Calculated properties

RhCuAl4 in I422 | SCAN (remark: doubtful) | electronic DOS in a window of about ±0.2 eV centered on the Fermi energy 0.333 states/eV per atom
NbMnSi in P-62m, biaxially strained by -1.5% in the (0001) plane | DFT-PBEsol | electronic DOS in a window of about ±0.2 eV centered on the Fermi energy 0.697 states/eV per atom | spin polarization near the Fermi level 21.86 % | largest local magnetic moment (spin contribution) 0.773 Bohr magnetons | strain energy per atom 4.817 meV/atom | mean in-plane normal stress in the tension-positive convention -3.822 GPa